Calculated properties

formula & system & method & remark & minimum O-Ti distance between adsorbate O and surface Ti [Å] & maximum adsorption-induced Hf–O bond length change [Å] & maximum adsorption-induced Hf–C bond length change [Å] & maximum adsorption-induced C–O bond length change [Å] \\
\hline
Hf(MeCp)2Me(OMe) adsorbed on TiN(111), with a full layer of O in the places of the next N & coverage 0.68 per nm², intact & r2SCAN+rVV10 & an idealized termination; a bond of the surface opens & 1.93 & 0.215 & -0.082 & 0.065 \\